Calculated properties

| crystal | symmetry | case | theory | result |
|---|---|---|---|---|
| PtNi3Ge4 | Pm | +4.5% biaxial strain in the (001) plane | r²SCAN | total DOS at the Fermi energy 0.285 states/eV per atom |
| Ga2 Sr1 | P6/mmm | - | r²SCAN | total DOS at the Fermi energy 0.380 states/eV per atom; Fermi velocity averaged over the Fermi surface 6.210 10⁵ m/s |
| Pb2 W1 | P6$_2$22 | - | GGA-PBE | total DOS at the Fermi energy 0.660 states/eV per atom |
| Ni3Cd4 | C2/m | - | r²SCAN | total DOS at the Fermi energy 0.595 states/eV per atom |
| TaNbC | P3m1 | +3% biaxial strain in the (11-20) plane | GGA-PBE | total DOS at the Fermi energy 0.230 states/eV per atom; E$_{strained}$ − E$_{unstrained}$ 36.34 meV per atom; mean in-plane stress σ$_∥$ (positive = tensile) 13.29 GPa |
| C2 Nb1 Ta1 | P$\bar{6}$m2 | - | AM05 | total DOS at the Fermi energy 0.797 states/eV per atom; Fermi velocity averaged over the Fermi surface 3.738 10⁵ m/s |
| Al1 Ga2 P4 Sb1 | P$\bar{4}$m2 | - | GGA-PBEsol | total DOS at the Fermi energy 0.444 states/eV per atom |
| Cu6 Ni1 Pt1 | Fm$\bar{3}$m | - | vdW-DF-cx | total DOS at the Fermi energy 0.484 states/eV per atom |
| S2 Te2 V1 W1 | P3m1 | biaxially strained by +4.5% in the (0001) plane | GGA-PBE | total DOS at the Fermi energy 0.415 states/eV per atom; spin polarisation near the Fermi level -71.63 %; max. atomic spin moment m$_s$ 0.947 Bohr magnetons |
| 1T-TiTe2 | P-3m1 | - | DFT-LDA | total DOS at the Fermi energy 0.533 states/eV per atom; Fermi velocity averaged over the Fermi surface 3.724 10⁵ m/s |
| Mo1 Ti1 | Cmmm | - | WC | total DOS at the Fermi energy 1.195 states/eV per atom; Fermi velocity averaged over the Fermi surface 4.408 10⁵ m/s |
| Ca1 Ga5 | F$\bar{4}$3m | under 1 GPa pressure | WC | total DOS at the Fermi energy 0.591 states/eV per atom |